Simulation summary

When CsRb₃Cl₂Br₂ (I4/mmm) is calculated with DFT-PBE, the effective mass of electrons is 0.41 m₀.